Computed values

According to sX-LDA, the (110) surface of In2GeS [I-42d] (6.3 Å film) has a computed band gap of 0.64 eV.